First-principles data

the ZnS(110)–InP3 interface was studied in DFT (r2SCAN), where its interface energy per unit area equals 0.83 J/m^2.

Within a dielectric-dependent hybrid with spin–orbit coupling, the β-AlIn0.25Ga0.75O3–β-(Al0.625Ga0.375)2O3 heterointerface grown on β-(Al0.625Ga0.375)2O3(010) is found to have a conduction band offset of β-(Al0.625Ga0.375)2O3 with respect to β-AlIn0.25Ga0.75O3 of 0.789 eV, a computed bandgap of β-AlIn0.25Ga0.75O3 of 5.961 eV and a computed bandgap of β-(Al0.625Ga0.375)2O3 of 6.737 eV.

amorphous SiO2/largely crystalline HfO2 with an oxide layer of 75% Te and 25% Ga was studied in DFT (r2SCAN) (remark: a learned potential made the glass), where its ΔV_th equals -0.640 V, its thickness gain equals 3.241 angstrom and its E_form per cation w.r.t. crystalline oxide equals -0.128 eV.

Within r2SCAN with HSE06 band edges, the CdSe(000-1)–PtSn interface (remark: this method failed its lab check) is found to have a φ_Bn of -0.10 eV and a φ_Bp of 1.51 eV.